First-principles data

HISS gives La1 Mn1 O6 Sb1 (P312) (under biaxial strain of -1% in the (0001) plane) a magnetization M of 0.3 μB per atom. hybrid DFT (HSE06) gives Te1 Zr1 (P6₃mc) an energy per atom referenced to the P6̄m2 structure of 619.7 meV/atom. r²SCAN+D4 predicts that Br2 Xe1 (I4/mmm) has a volume of 48 Å^3/atom. PET-MAD-S 1.6 (machine-learned potential) gives Cu1 Ga5 Ru4 (P4/mmm) a formation energy from the elements of -0.3 eV atom⁻¹.